Simulation summary

An O atom (bonded to 2 In and 1 Ga; 3.29 Å from the defect) at an O vacancy holding two H (charge +2; as one H on metal and a hydroxyl; the missing O was bonded to 3 In and 1 Ga; nearest metals Ga at 1.7 Å, In at 2.3 Å, In at 2.6 Å, In at 2.9 Å and In at 3.3 Å) in amorphous In-Ga-Zn-O (In:Ga:Zn = 3:1:1) was studied in r2SCAN meta-GGA (remark: not checked against measurements; a learned potential made the glass; without the cell's charged background, about 0.2 eV higher per unit of positive charge; with the core hole its sign may differ), where its initial-state O 1s binding-energy shift (relative to its element's mean in the defect-free film) equals 0.06 eV and its initial-state O 1s binding-energy shift (relative to the same atom without the defect) equals 0.09 eV.
Within CCSD(T)//ωB97X-D3(BJ), gaseous Ni(CO)(PH3) (name: carbonyl(phosphine)nickel) (remark: not checked against measurements; a large triples correction; an electronic state is unsure) is found to have a vertical ionization energy of 7.19 eV.